Simulation summary

KMg2BiTe [Pnma]; HSE06+D3; atomic volume: 29.3 Å³/atom
Ni₉Zn₂Ga₇ [P3̄1m, No. 162]; r2SCAN; atomic volume: 11.9 Å³/atom
La12AlGe8Si3 [Amm2]; r2SCAN; atomic volume: 26.9 Å³/atom
Si₃₅C₃₇ [Pm, No. 6]; HSE06; atomic volume: 10.2 Å³/atom
RbTb₂AsTe₂ [P3̄m1, No. 164]; r²SCAN+rVV10; atomic volume: 32.1 Å³/atom
SrCa₂Al₂N₄ [Pnna, No. 52]; r2SCAN; atomic volume: 14.4 Å³/atom
RbBaTa2Nb3O9 [P4mm]; r2SCAN; atomic volume: 13.2 Å³/atom
KHg₂I [Cmcm, No. 63]; r²SCAN+rVV10; atomic volume: 34.9 Å³/atom